Compound & Symmetry & System & Functional & Remark & Result \\
\hline
B-Ta$_2$O$_5$ & - & Rh substitutional on Ta & r2SCAN with HSE06 band edges & less sure for a partly filled d or f shell; the host's gap is unsure & (+/0) defect level above the top of the valence band 1.31 eV; (+/0) defect level below the bottom of the conduction band 3.43 eV; (0/-) defect level above the top of the valence band 1.86 eV; (0/-) defect level below the bottom of the conduction band 2.88 eV; (-/2-) defect level above the top of the valence band 2.16 eV; (-/2-) defect level below the bottom of the conduction band 2.58 eV \\
Cr substituting for Hf in free-standing monolayer 1T-HfSe$_2$ & - & - & dielectric-dependent range-separated hybrid r2SCAN & a shallow level, mostly set by the cell's size; depends on the cell's size; such values missed their lab check & (0/-) defect level above the top of the valence band 0.54 eV; (0/-) defect level below the bottom of the conduction band 1.51 eV; CTL (0/-1) w.r.t. vacuum -5.95 eV \\
zinc-blende AlAs & F$\bar{4}$3m, #216 & interstitial Pd atom & DFT-HSE06 & a lower state may be missing; less sure for a partly filled d or f shell; this method missed its lab check & (+/0) defect level above the top of the valence band 0.24 eV; (+/0) defect level below the bottom of the conduction band 1.85 eV \\
cubic Y$_2$O$_3$ & - & O vacancy defect, μ$_{tot}$(q = +1) = 1 μB, μ$_{tot}$(q = 0) = 0 μB & DD-r2SCAN & - & (+/0) defect level above the top of the valence band 4.95 eV; (+/0) defect level below the bottom of the conduction band 1.86 eV \\
In on Te's site in free-standing monolayer 2H-MoTe2 & - & - & rev-vdW-DF2 & such values missed their lab check & (+/0) defect level above the top of the valence band 0.36 eV; (+/0) defect level below the bottom of the conduction band 0.75 eV; CTL (+1/0) w.r.t. vacuum -4.72 eV; (0/-) defect level above the top of the valence band 0.59 eV; (0/-) defect level below the bottom of the conduction band 0.52 eV; CTL (0/-1) w.r.t. vacuum -4.49 eV \\
cubic ordered ZnSe$_{0.25}$S$_{0.75}$ & P$\bar{4}$3m, #215 & Sb substitutional on Se, alloy with an ordered atomic arrangement & r2SCAN with HSE06 band edges & a charge may not be stable; an unsure finite-size correction; may be too deep; the host's gap may be too narrow; this method missed its lab check & (5+/+) defect level above the top of the valence band 0.03 eV; (5+/+) defect level below the bottom of the conduction band 3.00 eV \\
monoclinic ZrO$_2$ & - & Ce substitutional on Zr & DD-RSH-CAM & less sure for a partly filled d or f shell; not checked against measurements & (0/-) defect level above the top of the valence band 4.33 eV; (0/-) defect level below the bottom of the conduction band 1.96 eV \\
wurtzite GaN & P63mc & Bi on Ga's site & r2SCAN with HSE06 band edges & spin-orbit coupling matters here, and is left out; the host's gap may be too narrow & (2+/+) defect level above the top of the valence band 1.23 eV; (2+/+) defect level below the bottom of the conduction band 1.99 eV; (+/0) defect level above the top of the valence band 1.96 eV; (+/0) defect level below the bottom of the conduction band 1.25 eV \\
diamond (C) & - & substitutional Ga dopant, μ$_{tot}$(q = 0) = 1 μB, μ$_{tot}$(q = -1) = 0 μB & DFT-HSE06 & - & (0/-) defect level above the top of the valence band 1.00 eV; (0/-) defect level below the bottom of the conduction band 4.29 eV \\
low quartz (SiO$_2$) & - & interstitial N atom & G0W0 from r2SCAN + r2SCAN relaxation energies & a lower state may be missing; the host's gap may be too narrow; a doubtful quasiparticle; not converged with the cell's size; not checked against measurements & (2+/+) defect level above the top of the valence band 1.38 eV \\
4H-SiC & - & interstitial Rh atom, μ$_{tot}$(q = +2) = 1 μB, μ$_{tot}$(q = +1) = 2 μB & HISS & the spin is unsure; this method missed its lab check & (2+/+) defect level above the top of the valence band 1.32 eV; (2+/+) defect level below the bottom of the conduction band 2.36 eV \\
wurtzite ZnO & P63mc & interstitial N, in its lowest form at each charge & DD-r2SCAN & not checked against measurements & (+/0) defect level above the top of the valence band 2.42 eV; linear pressure coefficient of ε(+1/0) − E$_{VBM}$ -19 meV/GPa; pressure dependence of the (+1/0) level depth below E$_C$, d(E$_C$ − E$_T$)/dP 34 meV/GPa \\